Q: What does r2SCAN ΔSCF on r2SCAN+rVV10 geometries give for a Cl atom (bonded to Hf of the surface) of the adsorbed product of the step SiCl3* → SiCl2* + Cl* (earlier: Si2Cl6 dissociates at its bond to SiCl3; SiCl3 = trichlorosilyl) on bare m-HfO2(-111) surface (coverage 0.76 per nm²) (remark: its lab check passed, but had no case like this; the product may have lower forms)?
A: The Cl 2p3/2 core-level binding energy (CLBE, from the surface's pre-adsorption vacuum level, aligned to one measured peak) is 203.08 eV.

Task: estimate the result of a mean-field microkinetic model on optB88-vdW//rev-vdW-DF2 (worse than guessing on published processes) for thermal ALD of RuSi using RuH2(PF3)4 followed by Si2H6 on Ru/Si-terminated CsCl-type RuSi(110) (doses: 10 Pa for 2 s then 100 Pa for 10 s, with 5 s purges) (remark: this model missed its lab check; growth from the precursor alone may be false; unlimited, CVD-like growth from an endless supply of gas, off the film's composition, with solid SiP favoured; the precursor alone deposits more if its residues can form a compound; not yet steady).
Answer: net growth per cycle (GPC) of Ru at 300 °C 0.57 atoms/nm², net growth per cycle (GPC) of Si at 300 °C 0.85 atoms/nm², net growth per cycle (GPC) of Ru at 400 °C 0.38 atoms/nm² and net growth per cycle (GPC) of Si at 400 °C 0.57 atoms/nm²

Q: What does DD-r2SCAN give for a Sc atom occupying a Si lattice site neighboring a Cl atom occupying a C lattice site (Sc_Si–Cl_C) in 4H-SiC (P6_3mc, #186) (in its lowest form at each charge) (remark: not checked against measurements)?
A: The lowest of the three principal elastic dipole components, charge +1, Fermi level pinned to the VBM (positive = lattice dilation) is 12.2 eV, the intermediate principal component of the defect elastic dipole in charge state +1, Fermi energy at the valence-band maximum, positive for a defect that expands the host is 36.6 eV and the P_max(q = +1, EF = E_VBM), largest eigenvalue of the elastic dipole tensor (positive = expansion) is 38.2 eV.

Task: estimate the DFT-HSE06 result for a Ti atom occupying a Ga lattice site neighboring a Ca atom occupying a Ga lattice site (Ti_Ga–Ca_Ga) in beta-Ga2O3 (C2/m, #12) (charge +1, spin 1/2, on the Ga site with 6 O at a mean 2.00 Å and the Ga site with 6 O at a mean 2.00 Å, about C1 symmetry, nucleus: O with 3 Ga at 1.86 to 1.95 Å, 2.76 Å from the atom with the most spin).
Answer: smallest-magnitude principal value of the ¹⁷O hyperfine tensor -0.40 MHz, intermediate-magnitude principal value of the ¹⁷O hyperfine tensor -0.71 MHz, largest-magnitude principal value of the ¹⁷O hyperfine tensor -23.0 MHz and core-polarization contribution to the ¹⁷O isotropic hyperfine coupling constant 5.98 MHz

Task: estimate the DFT (LDA) result for antipolar Pbca-HfO2 with 3.12% of the host cations replaced by beryllium and 1.56% of the oxygen sites left vacant to compensate (clamped to the polar phase's (111) plane at -2% biaxial strain, in its own lowest orientation, one quasi-random Hf31BeO63 cell) (remark: not checked against measurements).
Answer: min(apc, bpc, cpc) 4.928 angstrom, bpc (apc ≤ bpc ≤ cpc) 4.953 angstrom and largest pseudocubic lattice parameter 5.137 angstrom

Q: What does r2SCAN+rVV10 give for the reaction O-BBr2* + H2O → O-BBr(OH)* + HBr (co-reactant's ligand exchange; following O-H* + BBr3 → O-BBr2* + HBr; the grafted B is bonded to one O of the surface) on α-cristobalite SiO2(101) with 4.9 single silanols per nm² (1.63 nm² cell)?
A: The energy of the slab's highest occupied state with respect to vacuum prior to reaction is -7.58 eV, the slab ε_LUMO referenced to the vacuum level (before reaction) is -1.72 eV and the Δμz per cell at the TS relative to the surface before reaction (z along the outward normal) is -0.27 e Å.

Task: estimate the r2SCAN+rVV10 result for H diffusion along the coincidence interface of Rh(111) with two sheets of graphene (matched at 13:16 surface cells, rotated by 13.9°, graphene strained by -1.6% and -1.6%) (remark: the same calculation in r2SCAN missed its lab check; an idealized interface).
Answer: substitutional hydrogen energy relative to the most stable hydrogen state there 1.34 eV and interstitial hydrogen energy relative to the most stable hydrogen state there 0.00 eV

Task: estimate the r2SCAN+rVV10 result for the band of the antisymmetric W-F stretch of F bonded to W (one mode per cell) at the reacting site after the step WF6 → WF5* + F* on (2×2)-O/Ru(0001), 0.25 ML in hcp hollow sites (1.0 nm² cell) (remark: not checked against measurements; the product may have lower forms).
Answer: out-of-plane IR intensity per cell 3.1 km/mol

Q: What does DFT-r2SCAN give for interstitial H neighboring a Ga atom occupying an Al lattice site (H_i–Ga_Al) in corundum (Al2O3) (in its lowest form at each charge) (remark: not checked against measurements)?
A: The (+/-) charge transition level above the VBM is 4.46 eV, the pressure coefficient of ε(+1/-1) − EV is 6 meV/GPa and the pressure coefficient of EC − ε(+1/-1) is 44 meV/GPa.

Q: What does HSE06 on r2SCAN+rVV10 geometries give for monolayer HfSe2 on a polar monolayer of α-In2Se3-type Al2Se3 (1×1 on 1×1 cells, the polar layer strained to fit, as the polar layer's dipole switches from away from HfSe2 to toward it) (remark: not checked against measurements)?
A: The valence-band offset shift Δ[Ev(HfSe2) − Ev(polar layer)] is -1.951 eV and the Δ[⟨φ⟩(HfSe2 atoms) − ⟨φ⟩(polar-layer atoms)] is 1.929 V.

Q: What does RPBE//rev-vdW-DF2 give for the reaction Rh(cod)* + O* → Rh* + cyclo[CH(O)CH2CH2CHCHCH2CH2CH]* on Rh(100) (cod: 1,5-cyclooctadiene) (remark: the saddle is only one stage's, and another may be higher; DFT didn't follow the whole path)?
A: The activation barrier with respect to the separately adsorbed reactants is 2.56 eV.

Q: What does rev-vdW-DF2 give for the band of the antisymmetric C-H stretch of CH2 bonded to C and Ir (one mode per cell) at the reacting site after the step Ru(EtCp)2 → C14H17Ru* + H* (Ru(EtCp)2 dissociates at a C-H bond of an ethyl's CH3) on Ir(111), with a quarter layer of O in fcc hollows (2×2) (1.0 nm² cell) (remark: not checked against measurements; the product may have lower forms)?
A: The out-of-plane IR intensity per cell is 1.2 km/mol.

Q: What does rev-vdW-DF2//r2SCAN+rVV10 give for the reaction Zr(NH2)2* + F* + NH3(g) → Zr(NH2)3* + HF(g) at a top Zr atom (originally bonded to 6 F; already out on the surface, 6.4 Å from its lattice site) on F-covered monoclinic ZrO2(-111), 18.0 F atoms/nm² (in a rebuilt form of the surface, 1.33 nm² cell) (remark: not checked against measurements; a state may be metastable; includes a rearrangement of the surface; the surface has many rebuilt forms, and lower ones may exist; the surface is metastable, as it has a lower form)?
A: The reaction energy of the ligand's uptake is 0.22 eV.

Task: estimate the BEEF-vdW on rev-vdW-DF2 geometries result for an ordered monolayer of the thiol C8H18S (R-SH → RS* + ½ H2, R = octyl) on clean ZrN(100) surface (remark: not checked against measurements; a small difference, which magnifies errors).
Answer: differential reaction energy per molecule from 3.18 to 3.82 molecules/nm² (negative = favorable) -2.1 eV and differential reaction energy per molecule from 3.82 to 4.77 molecules/nm² (negative = favorable) -2.2 eV

Task: estimate the optB88-vdW//rev-vdW-DF2 result for the transfer of one hydrogen atom from Si3H8* to the surface, leaving SiH3SiHSiH3*, on Co/Si-terminated CoSi(100) with Si preadsorbed at an areal density of 13.7 nm⁻² (1.17 nm² cell) (remark: the same calculation in rev-vdW-DF2 missed its lab check on clean surfaces' barriers).
Answer: Ea from the adsorbed reactant 0.52 eV, Ea,rev (from separately adsorbed products) 1.64 eV and transition-state energy referenced to the vapor-phase reactant -0.16 eV

Task: estimate the LC-ωPBE-D3(BJ)/SMD//B3LYP-D4 result for the aqueous cleavage of the Ta-O bond of TaO(OH)2-OTaO(OH)2 (a cluster model of Ta2O5) by H3PO4 (1 further explicit water, etchant at 1 mol/L, a path on which the metal first binds the new group) (remark: this method missed its lab check; in ωB97M-V/SMD it lies below a neighboring minimum, so is no barrier from that side; includes the metal's uptake of water; the metal may hold too few waters; forms with a further bridge, which can be much lower, were left out).
Answer: free energy of the Ta–O bond-forming transition state TS1 relative to the isolated reactants at 25 °C -42.9 kJ mol⁻¹

Task: estimate the DFT-r2SCAN result for an O atom (bonded to 2 In and 1 Ga; 3.94 Å from the defect) at an O vacancy (charge +2; the missing O was bonded to 4 In; nearest metals In at 2.2 Å, In at 2.4 Å, In at 2.5 Å, In at 2.7 Å and In at 3.6 Å) in In-Ga-Zn oxide (amorphous, 4:1:1 metal atomic ratio) (remark: not checked against measurements; a learned potential made the glass; without the cell's charged background, about 0.2 eV higher per unit of positive charge; with the core hole its sign may differ).
Answer: O 1s binding energy shift in the initial-state approximation, relative to the O mean in the pristine film 0.41 eV and initial-state ΔBE(O 1s) vs. the same atom without the defect 0.13 eV

Q: What does PBEsol ΔSCF on r2SCAN+rVV10 geometries give for a surface O atom (bonded to La, and to C of the adsorbate; 1.8 Å above the adsorbate-free surface's top heavy atom) beside intact adsorbed Mo(CO)6 on bare hexagonal La2O3(0001) surface (coverage 0.83 per nm²) (remark: its lab check passed, but had no case like this; the substrate's O line converged slowly; a bond of the surface opens; a little less sure, as it converged slowly)?
A: The O 1s CLS relative to the substrate component is 2.01 eV.

Task: estimate the HSE06+D3(BJ) result for the oxygen vacancy with an added hydrogen atom near the interface of amorphous HfO2 deposited on monolayer MoS2 (1.1 Å into the amorphous HfO2 from interface 1) (remark: one site in one model; the defect moves or rebonds away from this site; includes a wider rearrangement of the stack; the passivant doesn't stay bonded at the defect; a broken-symmetry spin state; not checked against measurements).
Answer: dissociation energy for release of a free H atom, defect charge q = 0 in both initial and final states 3.17 eV

Task: estimate the r2SCAN+rVV10 result for Te on Se's site in cristobalite-like GeSe2 (I-42d).
Answer: r_min(Te–Ge), charge state q = +1 2.63 angstrom, distance of the Te atom from the lattice site, charge +1 0.40 angstrom, r_min(Te–Ge), charge state q = -2 2.56 angstrom and distance of the Te atom from the lattice site, charge -2 0.59 angstrom

Q: What does DFT-r2SCAN give for Ti substituting for Sc at the coincidence interface of Al3Sc(111) with N-terminated TiN(111) (one solute atom per 0.87 nm², matched at 1:4 surface cells, rotated by 0°, TiN strained by -3.4% and -3.4%) (remark: not checked against measurements; an idealized interface, with no sites tried inside the TiN; the conductor would break within itself first)?
A: The E_seg,FS (substitutional site in bulk Al3Sc, solute on the Al3Sc fracture surface, negative if favourable) is -0.25 eV.

Q: What does rev-vdW-DF2//r2SCAN+rVV10 give for the reaction O(surface) + 2 HBr(g) → 2 Br(surface) + H2O(g) on rutile SnO2 with 3.1 substitutions per nm² (2 Br for one O) on its originally clean (110) facet (1.29 nm² cell) (remark: not checked against measurements; sensitive to the slab's thickness)?
A: The cumulative average reaction energy up to this coverage, starting from zero is -1.92 eV and the avg. reaction energy, initial coverage 2.3 nm⁻², final coverage as stated is -1.20 eV.

Q: What does HSE06-D3(BJ)//r2SCAN+rVV10 with a ωB97M-V cluster correction give for the etch step (*Si)2(*SiH)SnH + H(g) → (*Si)(*SiH)SnH2 + *Si• (H• breaking the Sn-Si back bond, from the Sn side; Sn in place of the reacting Si atom) on H-Si(100) surface (2×1, 1 H on each dimer atom) (1.18 nm² cell) (remark: not checked against measurements)?
A: The E(product) − E(separated reactants) is -0.72 eV.

Q: What does DFT-r2SCAN give for an H atom (neighbours Ga at 1.59 Å (which has 3 O), Ga at 2.00 Å (4 O); nearest O at 2.52 and 2.55 Å) at an O vacancy holding one H (charge -1; as H on metal; the missing O was bonded to 3 Ga; nearest metals Ga at 1.6 Å, Ga at 2.1 Å, Ga at 2.9 Å, In at 3.1 Å and In at 3.4 Å) in amorphous indium gallium oxide with an atomic In:Ga ratio of 1:2 (remark: such values missed their lab check, which had only other elements; a learned potential made the glass; metals trap two of the electrons, and in HSE06 such forms are almost never as stable as charge +1; includes a lasting rearrangement of the glass)?
A: The ²H quadrupole coupling constant C_Q is 0.084 MHz and the quadrupolar asymmetry parameter ηQ is 0.11.